Calculated properties

When neutral antisite Sb on the P sublattice ($\mathrm{Sb_{P}}$) in In$_{5}$GaP$_{4}$Sb$_{2}$ (space group #21) (24-atom cell, μ$_{i}$ = μ$_{i}$(pure element)) is calculated with DFT-LDA (remark: doubtful: it includes the strain energy of another functional's geometry), the formation energy is 0.18 eV.
When neutral antisite Ti on the Sc sublattice ($\mathrm{Ti_{Sc}}$) in ScTiPd$_{2}$ (space group #123) (32-atom cell, μ$_{i}$ = μ$_{i}$(pure element)) is calculated with r2SCAN+rVV10+SOC (remark: doubtful: it includes the strain energy of another functional's geometry), the formation energy is 1.01 eV.
When a neutral C interstitial defect ($\mathrm{C_{i}}$) in Sr$_{3}$MgY$_{3}$S$_{8}$ (space group #166) (30-atom cell, μ$_{i}$ = μ$_{i}$(pure element)) is calculated with r2SCAN meta-GGA, the formation energy is 3.40 eV.
When a neutral As self-interstitial ($\mathrm{As_{i}}$) in La$_{4}$AsTe$_{7}$ (space group #115) (24-atom cell, μ$_{i}$ = μ$_{i}$(pure element)) is calculated with HSE06 hybrid DFT (remark: doubtful: it includes the strain energy of another functional's geometry), the formation energy is 3.40 eV.
We ran GGA-PBEsol on a neutral H interstitial defect ($\mathrm{H_{i}}$) in Sc$_{4}$O$_{5}$ (space group #87) (Sc-rich environment, 36 atoms per supercell) and found that its formation energy is 1.00 eV.
When neutral antisite Ge on the Si sublattice ($\mathrm{Ge_{Si}}$) (next to 2 C) in Si$_{4}$C$_{3}$Ge (space group #26) (32-atom cell, μ$_{i}$ = μ$_{i}$(pure element)) is calculated with BEEF-vdW, the formation energy is 0.65 eV.
When a neutral O interstitial in La2CdZnAs2O2 (space group P-4m2) (32-atom cell, from the pure elements) is calculated with SevenNet-l3i5+D3(BJ) (machine-learned potential), the formation energy is -1.59 eV.
When a neutral Al self-interstitial ($\mathrm{Al_{i}}$) in Al$_{3}$N$_{2}$As (space group #156) (48-atom cell, μ$_{i}$ = μ$_{i}$(pure element)) is calculated with PET-MAD-S 1.6 (machine-learned potential), the formation energy is 3.16 eV.
When neutral antisite Al on the Pd sublattice ($\mathrm{Al_{Pd}}$) (11-fold site) in HfPd$_{5}$Al (space group #123) (56-atom cell, μ$_{i}$ = μ$_{i}$(pure element)) is calculated with PET-MAD-S 1.6 (machine-learned potential), the formation energy is 0.44 eV.
We ran HSE06 hybrid DFT on a neutral Ga vacancy ($\mathrm{V_{Ga}}$) (site 4 of 6) in InGa$_{6}$Sb$_{7}$ (space group #8) (42-atom cell, μ$_{i}$ = μ$_{i}$(pure element)) (remark: doubtful: it includes the strain energy of another functional's geometry) and found that its formation energy is 2.96 eV.
We ran HSE06 hybrid DFT on a neutral H interstitial in MgCdZn4Te6 (space group P1) (36-atom cell, from the pure elements) (remark: doubtful: it includes the strain energy of another functional's geometry) and found that its formation energy is 2.27 eV.
We ran r2SCAN meta-GGA on a neutral Nb vacancy in Ti2NbGe2 (space group P4/mbm) (40-atom cell, from the pure elements) and found that its formation energy is 3.01 eV.